Calculated properties

Task: estimate the optB86b-vdW on r2SCAN geometries result for Mn migration by the interstitial mechanism in Ta2AlC (P63/mmc).
Answer: magnetic moment of Mn (at the transition state) 2.15 μB